First-principles data

## non-crystalline In–Ga–Zn oxide with [In]:[Ga]:[Zn] = 2:1:1, O atom (bonded to 2 In and 1 Zn; to 2 In, 1 Ga and 1 Zn without the defect; 3.82 Å from the defect) at interstitial H (charge +1; as a hydroxyl; nearest metals In at 2.5 Å, Ga at 2.7 Å, In at 2.7 Å, In at 2.8 Å and In at 3.1 Å)
LAK on r2SCAN geometries results
remark: such values missed their lab check; a learned potential made the glass
NQCC C_Q for ¹⁷O: 4.26 MHz

## non-crystalline In–Ga–Zn oxide with [In]:[Ga]:[Zn] = 2:1:2, O atom (bonded to 1 In, 1 Ga and 2 Zn at 1.93 to 2.22 Å), quenched sample no. 2, free of defects
DFT (r2SCAN) results
remark: such values missed their lab check; a learned potential made the glass
NQCC C_Q for ¹⁷O: 3.51 MHz
quadrupolar asymmetry parameter ηQ: 0.59

## non-crystalline In–Ga–Zn oxide with [In]:[Ga]:[Zn] = 1:3:2, O atom (bonded to 1 In, 1 Ga and 1 Zn at 1.81 to 2.17 Å), quenched sample no. 1, free of defects
DFT (r2SCAN) results
remark: such values missed their lab check; a learned potential made the glass
NQCC C_Q for ¹⁷O: 4.86 MHz
quadrupolar asymmetry parameter ηQ: 0.29

## non-crystalline InGaZnO4, O atom (bonded to 1 In and 2 Ga; to 1 In, 2 Ga and 1 Zn without the defect; 2.75 Å from the defect) at an O vacancy holding one H (charge +1; as H on metal; the missing O was bonded to 1 In, 1 Ga and 1 Zn; nearest metals Zn at 1.9 Å, Ga at 2.0 Å, In at 2.2 Å, Ga at 2.6 Å and Ga at 2.9 Å)
LAK on r2SCAN geometries results
remark: such values missed their lab check; a learned potential made the glass
NQCC C_Q for ¹⁷O: 4.57 MHz